Simulation summary

According to GAM, P incorporated on the O sublattice (1-fold site) in Bi2TiO5 [Cmc21] (1-in-20 replacement) has a net spin moment of the cell of 0.999 μB and a largest spin moment on one atom of 0.374 μB.
According to HISS, the (0001) surface plane of Pt7Pd2 [P-31m] (slab thickness = 6.8 Å) has a work function of 6.2 eV.
At the PET-OMAD-S (machine-learned potential) level, the (100) surface of NiCu2Al [I4/mmm] (5.3 Å film) shows a surface energy of 2.1 J/m2.
According to rVV10, a sheet of CrGa2S4 [P-3m1] (1 layer) has a calculated band gap of 0.0 eV.